Calculated properties

r²SCAN gives SrScCu10 in Pmmm a hyperbolic spectral bandwidth Δ(ħω) of 0.00 eV and an average interband ε₂ between 800 and 2500 nm of 33. r²SCAN predicts that BaAgZn2 in R3m has a hyperbolic spectral bandwidth Δ(ħω) of 0.00 eV and an average interband ε₂ between 800 and 2500 nm of 27. r²SCAN gives Ca$_{8}$Mg$_{2}$Ir in C2/m a hyperbolic spectral bandwidth Δ(ħω) of 0.00 eV and an average interband ε₂ between 800 and 2500 nm of 30. r²SCAN predicts that CaPtAg in Cmcm has a hyperbolic spectral bandwidth Δ(ħω) of 0.00 eV and an average interband ε₂ between 800 and 2500 nm of 17. r²SCAN predicts that La$_{8}$IrPt$_{2}$C in P2/m has a hyperbolic spectral bandwidth Δ(ħω) of 0.00 eV and an average interband ε₂ between 800 and 2500 nm of 33. r²SCAN predicts that BaNiAl$_{4}$ in Cmcm has a hyperbolic spectral bandwidth Δ(ħω) of 0.00 eV and an average interband ε₂ between 800 and 2500 nm of 42. r²SCAN predicts that Ca$_{3}$Zn$_{8}$Al$_{3}$ in Immm has a hyperbolic spectral bandwidth Δ(ħω) of 0.00 eV and an average interband ε₂ between 800 and 2500 nm of 55. r²SCAN+rVV10 gives La5PtSb2 in Pbam a hyperbolic spectral bandwidth Δ(ħω) of 0.00 eV and an average interband ε₂ between 800 and 2500 nm of 38. r²SCAN predicts that YFe$_{8}$Al$_{4}$ in I4/mmm has a hyperbolic spectral bandwidth Δ(ħω) of 0.00 eV and an average interband ε₂ between 800 and 2500 nm of 53. r²SCAN gives Sr2PtCu3Ga4 in P-4m2 a hyperbolic spectral bandwidth Δ(ħω) of 0.00 eV and an average interband ε₂ between 800 and 2500 nm of 42. r²SCAN predicts that Zr6C3ON2 in C2/m has a hyperbolic spectral bandwidth Δ(ħω) of 0.00 eV and an average interband ε₂ between 800 and 2500 nm of 27. r²SCAN gives La3Ru in Pnma a hyperbolic spectral bandwidth Δ(ħω) of 0.00 eV and an average interband ε₂ between 800 and 2500 nm of 47. r²SCAN predicts that La$_{6}$CuAl in I4/mmm has a hyperbolic spectral bandwidth Δ(ħω) of 0.00 eV and an average interband ε₂ between 800 and 2500 nm of 45. r²SCAN+rVV10 predicts that La$_{10}$Al$_{5}$Br$_{4}$ in I4/mcm has a hyperbolic spectral bandwidth Δ(ħω) of 0.00 eV and an average interband ε₂ between 800 and 2500 nm of 30. r²SCAN gives AcAgHg in P$\bar{6}$m2 a hyperbolic spectral bandwidth Δ(ħω) of 0.00 eV and an average interband ε₂ between 800 and 2500 nm of 43. r²SCAN predicts that Sc$_{4}$FeAu$_{3}$ in P4/mmm has a hyperbolic spectral bandwidth Δ(ħω) of 0.00 eV and an average interband ε₂ between 800 and 2500 nm of 22. r²SCAN gives Ca$_{2}$Rh$_{2}$Zn in Immm a hyperbolic spectral bandwidth Δ(ħω) of 0.00 eV and an average interband ε₂ between 800 and 2500 nm of 23. r²SCAN predicts that Y$_{2}$IrIn in P4/mmm has a hyperbolic spectral bandwidth Δ(ħω) of 0.00 eV and an average interband ε₂ between 800 and 2500 nm of 27. r²SCAN predicts that CaMg7Ni5 in Imm2 has a hyperbolic spectral bandwidth Δ(ħω) of 0.00 eV and an average interband ε₂ between 800 and 2500 nm of 37. r²SCAN predicts that ScPd$_{9}$Cu$_{2}$ in P4/mmm has a hyperbolic spectral bandwidth Δ(ħω) of 0.00 eV and an average interband ε₂ between 800 and 2500 nm of 52. r²SCAN predicts that La$_{2}$PdAl$_{3}$ in R$\bar{3}$m has a hyperbolic spectral bandwidth Δ(ħω) of 0.00 eV and an average interband ε₂ between 800 and 2500 nm of 41. r²SCAN predicts that BaYPdS3 in Cmcm has a hyperbolic spectral bandwidth Δ(ħω) of 0.50 eV and an average interband ε₂ between 800 and 2500 nm of 4.9. r²SCAN predicts that ordered ZnIn$_{0.5}$Ga$_{1.5}$ in C2/m has a hyperbolic spectral bandwidth Δ(ħω) of 0.00 eV and an average interband ε₂ between 800 and 2500 nm of 78. r²SCAN gives TiNb$_{2}$Sn in P4$_{2}$/mmc a hyperbolic spectral bandwidth Δ(ħω) of 0.00 eV and an average interband ε₂ between 800 and 2500 nm of 43.